Simulation summary

Mo_Ti-doped cubic SrTiO3 (Pm-3m) at 6.25% Ti-site occupancy (1.0×10^21 cm^-3), periodic array of neutral dopants, at the undoped r2SCAN lattice, site symmetry m-3m, no spin-orbit coupling by LAK on r²SCAN geometries (remark: not checked against measurements; another form is close in energy, and other methods may prefer it; its carriers are neither clearly free nor bound) → computed band center of the majority-spin Mo d states within the gap relative to E_VBM 2.19 eV, computed lower edge of the majority-spin in-gap Mo d band relative to the VBM 1.96 eV, computed majority-spin Mo d gap-level top, E − E_VBM 2.38 eV, electron filling of the spin-majority Mo d-derived gap level 64 %, Mo weight of the majority-spin Mo d level in the band gap 57 %